Calculated properties

PET-OMat-S (machine-learned potential) run on V4AlZn5 in P1 (remark: doubtful: the cell and its end members may not have kept one structure) finished: energy of mixing from V2Al3 and V2Zn3 in the C2/m structure = 4.087 meV/atom